{"formula": "CdMn3S4", "sg": "Pmn21", "xc": "r2SCAN meta-GGA", "magnetisation with spins free to turn [T]": 0.00, "net moment per magnetic atom with spins free to turn [μB]": 0.00}
{"formula": "GaInMnS4", "sg": "No. 156", "xc": "r2SCAN meta-GGA", "magnetisation with spins free to turn [T]": 0.00, "net moment per magnetic atom with spins free to turn [μB]": 0.00}
{"formula": "MnCdS2", "sg": "No. 156", "xc": "r2SCAN meta-GGA", "magnetisation with spins free to turn [T]": 0.00, "net moment per magnetic atom with spins free to turn [μB]": 0.00}
{"formula": "Na2Mn5Ge2O10", "sg": "C2", "xc": "r2SCAN+U", "magnetisation with spins free to turn [T]": 0.12, "lead of the lowest order, collinear or not, over parallel spins [meV per magnetic atom]": 122}
{"formula": "L12 IrMn3", "sg": "No. 221", "xc": "r2SCAN meta-GGA", "magnetisation with spins free to turn [T]": 0.00, "lead of the lowest order, collinear or not, over parallel spins [meV per magnetic atom]": 465}
{"formula": "MnSr3AsF5", "sg": "No. 160", "xc": "r2SCAN+U", "magnetisation with spins free to turn [T]": 0.00, "lead of the lowest order, collinear or not, over parallel spins [meV per magnetic atom]": 96}
{"formula": "InCo2NaS4", "sg": "No. 164", "xc": "r2SCAN meta-GGA", "magnetisation with spins free to turn [T]": 0.00, "net moment per magnetic atom with spins free to turn [μB]": 0.00}
{"formula": "ScMnNa2O3F", "sg": "No. 160", "xc": "r2SCAN+U", "magnetisation with spins free to turn [T]": 0.00, "net moment per magnetic atom with spins free to turn [μB]": 0.00}
{"formula": "RhMnTlSe3", "sg": "No. 186", "xc": "r2SCAN meta-GGA", "magnetisation with spins free to turn [T]": 0.00, "net moment per magnetic atom with spins free to turn [μB]": 0.00}
{"formula": "AlSc2FeO6", "sg": "No. 187", "xc": "r2SCAN+U", "magnetisation with spins free to turn [T]": 0.00, "net moment per magnetic atom with spins free to turn [μB]": 0.00}
{"formula": "hexagonal FeInO3", "sg": "P63/mmc", "xc": "r2SCAN+U", "magnetisation with spins free to turn [T]": 0.00, "lead of the lowest order, collinear or not, over parallel spins [meV per magnetic atom]": 202}
{"formula": "NaMn2InS4", "sg": "P-3m1", "xc": "r2SCAN meta-GGA", "magnetisation with spins free to turn [T]": 0.00, "net moment per magnetic atom with spins free to turn [μB]": 0.00}
{"formula": "YMnGa", "sg": "P-62m", "xc": "r2SCAN meta-GGA", "magnetisation with spins free to turn [T]": 0.00, "lead of the lowest order, collinear or not, over parallel spins [meV per magnetic atom]": 213}
{"formula": "FeMn2Ge", "sg": "No. 123", "xc": "r2SCAN meta-GGA", "magnetisation with spins free to turn [T]": 1.06, "lead of the lowest order, collinear or not, over parallel spins [meV per magnetic atom]": 68}
{"formula": "CsCrF4", "sg": "P-62m", "xc": "r2SCAN+U", "magnetisation with spins free to turn [T]": 0.00, "lead of the lowest order, collinear or not, over parallel spins [meV per magnetic atom]": 18}
{"formula": "MnNaOF", "sg": "No. 156", "xc": "r2SCAN+U", "magnetisation with spins free to turn [T]": 0.00, "net moment per magnetic atom with spins free to turn [μB]": 0.00}
{"formula": "Sr2Mn5Sb4F2", "sg": "P-4m2", "xc": "r2SCAN meta-GGA", "magnetisation with spins free to turn [T]": 0.09, "net moment per magnetic atom with spins free to turn [μB]": 0.49}
{"formula": "KMnRhS3", "sg": "R-3m", "xc": "r2SCAN meta-GGA", "magnetisation with spins free to turn [T]": 0.00, "net moment per magnetic atom with spins free to turn [μB]": 0.00}